- BaBi2Ta2O9 [I4/mmm]: r2SCAN bulk modulus B 126 GPa
- Lu2GeO5 [C2/c]: r2SCAN bulk modulus B 76.5 GPa
- Sr2FeGeO6 [Fm-3m]: r2SCAN+U bulk modulus B 137 GPa
- Ba7Nb4MoO20 [P3m1]: r2SCAN bulk modulus B 93.3 GPa
- Fe3RhO [Pm-3m]: r2SCAN bulk modulus B 142 GPa
- ordered AgInTe1.5S0.5 [C2]: r2SCAN+rVV10 bulk modulus B 43.8 GPa
- Y5Ga2As [I4/mcm]: r2SCAN bulk modulus B 60.0 GPa
- Lu2Ge2O7 [C2/m]: r2SCAN bulk modulus B 139 GPa
- VMoSe2S2 [P-6m2]: r2SCAN+rVV10 bulk modulus B 36.4 GPa
- K2Ca3Si3O10 [C2/c]: r2SCAN bulk modulus B 78.8 GPa
- PdPt5Cu4 [P4/mmm]: r2SCAN bulk modulus B 215 GPa
- Ba3As2O [Pbam]: r2SCAN+rVV10 bulk modulus B 38.5 GPa